crystal	symmetry	case	method	remark	result
Si3N4 on the polar faces of Al0.25Ga0.75N	-	N atom (bonded to 2 Si at 1.72 Å and 1 Ga at 1.89 Å; 4.9 Å from the defect's centre; 1.1 Å into the amorphous Si3N4 from the interface at the metal face (0001) of Al0.25Ga0.75N) at interstitial H (charge -1; 4.9 Å into the amorphous Si3N4 from the interface at the metal face (0001) of Al0.25Ga0.75N) in a stack	HSE06 ΔSCF	atoms' shifts narrowly missed their lab check; one small model of the interface	ΔBE (N 1s, same atom, with defect minus without) -0.24 eV
hydroxyl-terminated α-Al2O3(0001) at a bridging OH coverage of 15.3 nm⁻²	-	N atom (in C9H24HfN3; bonded to 2 C and Hf; one of 3 alike) of the adsorbed product of the step O-H* + Hf(NEtMe)4 → O-Hf(NEtMe)3* + HNEtMe, surface coverage 0.73 nm⁻²	r2SCAN ΔSCF on r2SCAN+rVV10 geometries	not checked against measurements; the product may have lower forms	N 1s binding energy shift vs. N bound to 2 C and Hf in gaseous TEMAH -1.54 eV; N 1s initial-state shift vs. N bonded to 2 C and Hf in TEMAHf vapor -0.89 eV; relaxation contribution to the N 1s chemical shift, referenced to N bonded to 2 C and one Hf in the free Hf(NEtMe)4 molecule -0.65 eV
bare TiN(100)	-	N atom (bonded to 3 H, and to Ti of the surface) of intact adsorbed NH3, coverage 0.86 per nm²	PBEsol ΔSCF on r2SCAN+rVV10 geometries	not checked against measurements	N 1s chemical shift from nitrogen bonded to 3 H in the free NH3 molecule, vacuum-referenced by adding the adsorbate-free surface's work function -1.93 eV
Ir(111)-(2×2) with 0.25 ML of O in fcc sites	-	N atom (bonded to H and 2 Si; donating an H bond to O) of intact adsorbed SiMe3(NHSiMe3), surface coverage 0.98 nm⁻²	PBEsol ΔSCF on r2SCAN+rVV10 geometries	not checked against measurements	core-level N 1s binding-energy shift (relative to N bonded to H and 2 Si in gaseous SiMe3(NHSiMe3), after adding the adsorbate-free surface's work function) -0.56 eV
Ru(0001) slab with an ordered (2×2) overlayer of O adatoms in threefold hcp positions (¼ monolayer)	-	N atom (bonded to 2 C and Si) of intact adsorbed SiMe3(NMe2), surface coverage 0.99 nm⁻²	RPBE ΔSCF on r2SCAN+rVV10 geometries	not checked against measurements	N 1s core-electron binding energy shift (ΔCEBE) from N with 2 C and one Si as bonded neighbours in an isolated DMATMS molecule, adsorbate-free work function added -0.26 eV
β-silicon nitride	P63/m	complex formed by a carbon atom occupying a silicon lattice site and a hydrogen interstitial defect, charge -3, atom: N with 1 C at 1.53 Å and 2 Si at 1.69 to 1.74 Å, 1.5 Å from the defect	HSE06 ΔSCF on r2SCAN geometries	such values missed their lab check	ΔEB(N 1s) relative to the same site in the perfect lattice -1.30 eV; N 1s binding energy minus its site-averaged value in the defect-free lattice -1.60 eV
clean m-HfO2(-111)	-	N atom (in C2H6N; bonded to 2 C, and to Hf of the surface) of the adsorbed product of the step Hf(NMe2)4 → Hf(NMe2)3* + NMe2*, surface coverage 0.76 nm⁻²	r2SCAN ΔSCF on r2SCAN+rVV10 geometries	not checked against measurements; the product may have lower forms	core-level shift (CLS) of N 1s referenced to the N atom with 2 C and one Hf as nearest neighbors in an isolated Hf(NMe2)4 molecule -0.89 eV; initial-state N 1s CLS vs N bonded to 2 C and Hf in Hf(NMe2)4(g) 0.22 eV; final-state relaxation part of the N 1s chemical shift relative to N bonded to 2 C and one Hf in an isolated Hf(NMe2)4 molecule -1.11 eV
clean C54-TiSi2(001) slab	-	N atom (in H7NSi3; bonded to 3 Si, and to Ti of the surface) of reacted trisilylamine (split into H8NSi3 (on Si and Ti) and H (on Si and Ti)), surface coverage 0.64 nm⁻²	PBEsol ΔSCF on r2SCAN+rVV10 geometries	not checked against measurements; the thin slab distorts; the surface is metastable, as it has a lower form; other products may be lower	N 1s chemical shift from nitrogen bonded to 3 Si in the free SiH3(NSi2H6) molecule, vacuum-referenced by adding the adsorbate-free surface's work function -2.28 eV
pristine RuAl(110)	-	N atom (bonded to 3 C and Al) of intact adsorbed AlH3(NMe3), surface coverage 1.00 nm⁻²	r2SCAN ΔSCF on r2SCAN+rVV10 geometries	not checked against measurements; partly dissociated, with a bond stretched by over 18%; the hole is probably overscreened in this small cell	core-level N 1s binding-energy shift (relative to N bonded to 3 C and Al in gaseous AlH3(NMe3), after adding the adsorbate-free surface's work function) -0.76 eV; final-state (screening) part of the N 1s shift (relative to N bonded to 3 C and Al in gaseous AlH3(NMe3), after adding the adsorbate-free surface's work function) -1.71 eV
SiO2(101) (α-cristobalite, single SiOH: 4.9 nm⁻²)	-	N atom (in C6H18HfN3; bonded to 2 H and Hf; accepting an H bond from O) of the adsorbed product of the step O-Hf(NEtMe)3* + NH3 → O-Hf(NH2)(NEtMe)2* + HNEtMe (earlier: Hf(NEtMe)4 binds at O-H and loses NEtMe as HNEtMe), surface coverage 0.61 nm⁻²	HSE06 ΔSCF on r2SCAN+rVV10 geometries	not checked against measurements; the product may have lower forms	XPS chemical shift of N 1s vs. N bonded to 3 H in NH3(g) -2.05 eV
SiO2 over Si3N4	-	N atom (bonded to 3 Si at 1.71 to 1.77 Å; 1.7 Å from the defect's centre; 5.0 Å into the amorphous Si3N4 from the interface) at a Si dangling bond (backed by three N) (charge +1; 6.4 Å into the amorphous Si3N4 from the interface) in a stack	PBEsol ΔSCF on HSE06 geometries	atoms' shifts narrowly missed their lab check; one small model of the interface	N 1s CLS vs. mean BE inside defect-free a-Si3N4 1.02 eV; nitrogen 1s chemical shift excluding final-state screening, referred to the average photoemission line inside the amorphous Si3N4 film without the defect 1.04 eV; screening contribution to the N 1s binding-energy shift with respect to the average inside the a-Si3N4 without the defect -0.02 eV
pristine NiAl(110)	-	N atom (bonded to O and Co, and to Ni and Al of the surface) of intact adsorbed Co(CO)3(NO), surface coverage 1.08 nm⁻²	PBEsol ΔSCF on r2SCAN+rVV10 geometries	not checked against measurements	N 1s core-electron binding energy shift (ΔCEBE) from the N with bonded neighbours O and Co in Co(CO)3(NO) vapour, once the pre-adsorption work function is added to the surface value -5.26 eV
Al0.25Ga0.75N coherently grown on (0001)-oriented GaN	-	N atom (bonded to 1 Al at 1.90 Å and 3 Ga at 1.96 Å; 1.0 Å into the Al0.25Ga0.75N from the interface at the Ga face (0001) of GaN) in a stack	HSE06 ΔSCF	atoms' shifts narrowly missed their lab check; one small model of the interface; the alloy is an ordered stand-in; includes this model's interface dipole	N 1s core-level shift with respect to the mean binding energy in the GaN interior 0.01 eV
gallium nitride	-	complex formed by a tin atom occupying a gallium lattice site and a nitrogen vacancy defect, charge 0, atom: N with 3 Ga at 1.96 to 1.98 Å and 1 Sn at 2.17 Å, 2.2 Å from the defect	PBEsol ΔSCF on r2SCAN geometries	such values missed their lab check	N 1s core-level binding energy shift from the defect-free crystal 0.10 eV
magnesium oxide	-	complex formed by a nitrogen atom occupying an oxygen lattice site and a hydrogen interstitial defect, charge 0, atom: N with 1 H at 1.01 Å and 6 Mg at 2.10 to 2.21 Å, part of the defect	PBEsol ΔSCF on r2SCAN geometries	such values missed their lab check	ΔEB(N 1s) relative to N_O (q = -1) 2.67 eV
bare CoSi2(111), ending in a Si-Co-Si trilayer	-	N atom (in C8H21N2Si; bonded to H, C and Si, and to Si of the surface) of reacted SiH2(NHtBu)2 (split into C8H21N2Si (on Co and Si) and H (on Co and Si)), coverage 0.91 per nm²	r2SCAN ΔSCF on r2SCAN+rVV10 geometries	not checked against measurements; other products may be lower	core-level N 1s binding-energy shift (relative to N bonded to H, C and Si in gaseous SiH2(NHtBu)2, after adding the adsorbate-free surface's work function) 0.55 eV; initial-state part of the N 1s shift (relative to N bonded to H, C and Si in gaseous SiH2(NHtBu)2, after adding the adsorbate-free surface's work function) 3.20 eV; final-state (screening) part of the N 1s shift (relative to N bonded to H, C and Si in gaseous SiH2(NHtBu)2, after adding the adsorbate-free surface's work function) -2.65 eV
SiO2/4H-SiC(11-20) structure after nitridation	-	N atom (bonded to 3 Si at 1.73 to 1.89 Å; 1.9 Å from the defect's centre; 0.9 Å into the 4H-SiC from the interface) at a Si dangling bond (backed by two C and one N) (charge -1; 0.4 Å into the 4H-SiC from the interface) in a stack	PBEsol ΔSCF on HSE06 geometries	atoms' shifts narrowly missed their lab check; one small model of the interface	ΔBE (N 1s, same atom, with defect minus without) -1.10 eV; initial-state component of the N 1s CLS vs. the same atom in the defect-free cell -0.97 eV; N 1s chemical shift due to final-state effects, relative to the same atom in the defect-free system -0.13 eV
(2×1)-reconstructed Ge(100) surface with each dimer atom capped by one H	-	N atom (in C2H6N; bonded to 2 C, and to Ge of the surface) of the adsorbed product of the step Ge-H* + SiMe3(NMe2) → Ge-NMe2* + SiHMe3, surface coverage 0.78 nm⁻²	PBEsol ΔSCF on r2SCAN+rVV10 geometries	not checked against measurements; the product may have lower forms	XPS chemical shift of N 1s with respect to N bonded to 2 C and one Si in gaseous (dimethylamino)trimethylsilane -1.30 eV
bare Mo(110)	-	N atom (bonded to 3 C, and to Mo of the surface) of intact adsorbed NMe3, coverage 0.89 per nm²	RPBE ΔSCF on r2SCAN+rVV10 geometries	not checked against measurements	core-level N 1s binding-energy shift (relative to N bonded to 3 C in gaseous NMe3, after adding the adsorbate-free surface's work function) 0.09 eV
bare Si(100), with buckled dimers (p(2×2))	-	N atom (in C8H24N4Ta; bonded to 2 C and Ta, and to Si of the surface) of reacted Ta(NMe2)5 (split into C6H18N3Ta (on Si) and 2 × C2H6N (on Si)), coverage 0.85 per nm²	PBEsol ΔSCF on r2SCAN+rVV10 geometries	not checked against measurements; other products may be lower	core-level N 1s binding-energy shift (relative to N bonded to 2 C and Ta in gaseous Ta(NMe2)5, the mean over its unlike such atoms) 1.11 eV
aluminum nitride	-	complex formed by a germanium atom occupying an aluminum lattice site and a nitrogen vacancy defect, charge +2, atom: N with 3 Al at 1.91 to 1.93 Å and 1 Ge at 1.92 Å, 1.9 Å from the defect	PBEsol ΔSCF on r2SCAN geometries	such values missed their lab check	N 1s core-level binding energy shift from the defect-free crystal 1.28 eV
Al0.25Ga0.75N(0001) with an overlayer of Al2O3	-	N atom (bonded to 2 Al at 1.88 to 1.90 Å and 2 Ga at 1.95 to 1.98 Å; 1.0 Å into the Al0.25Ga0.75N from the interface at the N face (000-1) of Al0.25Ga0.75N) in a stack	PBEsol ΔSCF on HSE06 geometries	atoms' shifts narrowly missed their lab check; one small model of the interface; the glass has partly ordered	N 1s core-level shift with respect to the mean binding energy in the Al0.25Ga0.75N interior -0.11 eV; N 1s XPS shift (initial-state part, referenced to the average peak position inside the Al0.25Ga0.75N) -0.34 eV; final-state contribution to the N 1s core-level shift relative to the mean line inside the Al0.25Ga0.75N 0.23 eV
amorphous ZrO2 between TiN(001) electrodes with 5.2 more O per nm²	-	N atom (bonded to 5 Ti at 1.98 to 2.44 Å; 2.7 Å from the defect's centre; in the electrode's outer plane) at interstitial O (1.9 Å into the amorphous ZrO2 from the electrode's outer plane) in a stack	r2SCAN ΔSCF	atoms' shifts narrowly missed their lab check; one small model of the interface; includes a wider rearrangement of the stack	ΔBE (N 1s, same atom, with defect minus without) -0.27 eV
GaN/Si3N4 heterostructure formed on the polar surfaces of GaN	-	N atom (bonded to 2 Si at 1.74 to 1.76 Å and 1 Ga at 1.90 Å; 3.0 Å from the defect's centre; 1.1 Å into the amorphous Si3N4 from the interface at the Ga face (0001) of GaN) at an N vacancy (charge +1; 1.4 Å into the GaN from the interface at the Ga face (0001) of GaN) in a stack	PBEsol ΔSCF on HSE06 geometries	atoms' shifts narrowly missed their lab check; one small model of the interface; includes this model's interface dipole	ΔEB(N 1s) with respect to the mean EB inside the GaN without the defect 0.22 eV; N 1s ΔBE (initial-state part, ref. mean BE inside GaN without the defect) -0.16 eV; total N 1s BE shift minus its initial-state part (ref. mean line inside defect-free GaN) 0.38 eV
clean amorphous InGaZnO4	-	N atom (bonded to 2 C and Zr) of intact adsorbed Zr(NMe2)4, surface coverage 0.86 nm⁻²	PBEsol ΔSCF on r2SCAN+rVV10 geometries	not checked against measurements; one small patch, and a learned potential made the glass; partly dissociated, with a bond stretched by over 18%	N 1s BE shift vs. N bonded to 2 C and Zr in TDMAZ vapor 0.80 eV
ordered Hf0.5Zr0.5O2	Pc	complex formed by a nitrogen atom occupying an oxygen lattice site and a tungsten atom occupying a hafnium lattice site, polar orthorhombic phase, Hf and Zr in alternate (001) planes, charge +1, on the O site with 2 Hf at 2.04 to 2.13 Å and 1 Zr at 2.17 Å, atom: N with 1 W at 1.76 Å, 1 Hf at 2.30 Å and 1 Zr at 2.34 Å, part of the defect	PBEsol ΔSCF on r2SCAN geometries	such values missed their lab check	ΔEB(N 1s) relative to N_O (q = -1) 1.53 eV
hydroxylated monoclinic ZrO2(-111), with 4.5 bridging OH per nm²	-	N atom (in C6H18HfN3; bonded to 2 C and Hf, and to Zr of the surface; one of 2 alike) of the adsorbed product of the step O-H* + Hf(NMe2)4 → O-Hf(NMe2)3* + HNMe2, coverage 0.75 per nm²	r2SCAN ΔSCF on r2SCAN+rVV10 geometries	not checked against measurements; the product may have lower forms	core-level shift (CLS) of N 1s referenced to the N atom with 2 C and one Hf as nearest neighbors in an isolated Hf(NMe2)4 molecule -0.31 eV; initial-state N 1s CLS vs N bonded to 2 C and Hf in Hf(NMe2)4(g) 0.77 eV; final-state relaxation part of the N 1s chemical shift relative to N bonded to 2 C and one Hf in an isolated Hf(NMe2)4 molecule -1.08 eV
TiN(001)/a-SiO2/TiN(001) stack with 1.7 extra O atoms per nm²	-	N atom (bonded to 6 Ti at 2.01 to 2.13 Å; 3.0 Å from the defect's centre; 4.2 Å into the electrode from the electrode's outer plane) at an N vacancy (4.2 Å into the electrode from the electrode's outer plane) in a stack	LAK ΔSCF on r2SCAN geometries	atoms' shifts narrowly missed their lab check; one small model of the interface	ΔBE (N 1s, same atom, with defect minus without) 0.10 eV
hydroxylated (010) surface of β-Ga2O3 with OH densities of 5.8 nm⁻² (terminal) and 5.8 nm⁻² (bridging)	-	N atom (in C6H18HfN3; bonded to 2 C and Hf; one of 2 alike) of the adsorbed product of the step O-H* + Hf(NMe2)4 → O-Hf(NMe2)3* + HNMe2, surface coverage 0.73 nm⁻²	r2SCAN ΔSCF on r2SCAN+rVV10 geometries	not checked against measurements; the product may have lower forms	core-level shift (CLS) of N 1s referenced to the N atom with 2 C and one Hf as nearest neighbors in an isolated Hf(NMe2)4 molecule -0.92 eV; initial-state N 1s CLS vs N bonded to 2 C and Hf in Hf(NMe2)4(g) -0.10 eV; final-state relaxation part of the N 1s chemical shift relative to N bonded to 2 C and one Hf in an isolated Hf(NMe2)4 molecule -0.82 eV
clean W(110)	-	N atom (in C6H15NSi; bonded to 2 C and Si, and to W of the surface) of reacted SiH3(NiPr2) (split into C6H16NSi (on W) and H (on W)), surface coverage 0.88 nm⁻²	r2SCAN ΔSCF on r2SCAN+rVV10 geometries	not checked against measurements; other products may be lower	chemical shift of the nitrogen 1s binding energy relative to nitrogen bound to 2 C and Si in SiH3(NiPr2) vapour, after adding the work function that the surface has before adsorption -0.17 eV; initial-state part of the N 1s shift (relative to N bonded to 2 C and Si in gaseous SiH3(NiPr2), after adding the adsorbate-free surface's work function) 2.43 eV; final-state (screening) part of the N 1s shift (relative to N bonded to 2 C and Si in gaseous SiH3(NiPr2), after adding the adsorbate-free surface's work function) -2.60 eV
clean rutile-TiO2(110) slab	-	N atom (in C6H18HfN3; bonded to 2 C and Hf; N-C 1.45 Å, N-Hf 2.04 Å) of the adsorbed product of the step Hf(NMe2)4 → Hf(NMe2)3* + NMe2*, surface coverage 0.87 nm⁻²	HSE06 ΔSCF on r2SCAN+rVV10 geometries	not checked against measurements; the product may have lower forms	core-level shift (CLS) of N 1s referenced to the N atom with 2 C and one Hf as nearest neighbors in an isolated Hf(NMe2)4 molecule 0.42 eV